| Formula | Space group | System | Method | Remark | Result |
|---|---|---|---|---|---|
| barium zinc gallium phosphide (BaZn2GaP) | #107 | - | OFR2 | - | density of states within about 0.4 eV of the Fermi energy 0.188 states/eV per atom |
| GeMo2SiV12 | #202 | - | DFT-r2SCAN | - | density of states within about 0.4 eV of the Fermi energy 0.886 states/eV per atom; alloy formation enthalpy from the Pm-3 parent compounds V6MoSi and V6MoGe -0.468 meV atom⁻¹ |
| CoPdNi4 | Cm | Fe substituting for Ni (site 1 of 4), 1 in 24 | DFT-PBEsol | - | density of states within about 0.4 eV of the Fermi energy 1.266 states/eV per atom; DOS spin polarization near EF -66.98 %; total magnetization of the cell 30.79 μB; maximum local spin moment 2.862 μB |
| titanium tantalum aluminum carbide (TiTa5Al2C4) | #156 | substitutional Si impurity at the Al site (next to 6 Al and 6 Ta), on 1 of 8 sublattice sites | DFT-HSE06 | - | density of states within about 0.4 eV of the Fermi energy 0.211 states/eV per atom |
| manganese chromium tantalum oxide (MnCr2TaO8) | #65 | - | DFT (LDA) | not the ground state | density of states within about 0.4 eV of the Fermi energy 0.445 states/eV per atom; DOS spin polarization near EF 31.72 %; maximum local spin moment 2.671 μB |
| CeNi2Al3 intermetallic | #191 | substitutional Sr impurity at the Ce site, on 1 of 6 sublattice sites | DFT-r2SCAN | - | density of states within about 0.4 eV of the Fermi energy 1.177 states/eV per atom |
| Mg6FeO8 | Fm-3m | F substituting for O (5-fold site), 1 in 16 | DFT (LDA) | - | density of states within about 0.4 eV of the Fermi energy 0.274 states/eV per atom; DOS spin polarization near EF -90.08 %; total magnetization of the cell 4.998 μB; maximum local spin moment 2.715 μB |
| ZrTaW4 intermetallic | #186 | - | DFT-r2SCAN | - | density of states within about 0.4 eV of the Fermi energy 0.551 states/eV per atom; G_Hill 90.28 GPa; isotropic Young's modulus in the Voigt–Reuss–Hill (VRH) scheme 241.1 GPa; alloy formation enthalpy from the P63/mmc parent compounds TaW2 and ZrW2 -7.680 meV atom⁻¹; polycrystalline Poisson's ratio ν (Hill average) 0.335; longitudinal wave velocity of the polycrystalline aggregate 4.840 km s⁻¹ |